DFT results

r²SCAN predicts that the point defect Ne$_\text{i}$ in Ti$_5$Si$_4$ [P4$_1$2$_1$2, No. 92] has a binding energy of a single interstitial Ne atom of -4.75 eV, an effective volume of one added neon atom of 15.1 Å^3 and a change in the cell's net magnetic moment due to a single neon interstitial of 0.00 Bohr magnetons.